Pd3Pt2NiGe3 [Pm] was studied in GGA-PBEsol, where its electronic density of states near the Fermi level (within about 0.4 eV) equals 0.263 states/eV per atom.

The (100) surface of Cd3S2Se [Imm2] (8.4 Å film) was studied in r²SCAN, where its surface energy per unit area equals 0.4 J/m².